Ge4SeS3 (No. 2), Cr on the Ge site (Cr_Ge), at the 2i position of the ordered alloy, a site surrounded by 2 S and 1 Se atoms at 2.48 Å on average by HSE06 -> dNN(Cr–S) at q = +1 2.37 angstrom, Cr off-site displacement, q = +1 0.72 angstrom, dNN(Cr–S) at q = 0 2.42 angstrom, Cr off-site displacement, q = 0 0.69 angstrom, dNN(Cr–S) at q = -1 2.50 angstrom, Cr off-site displacement, q = -1 0.76 angstrom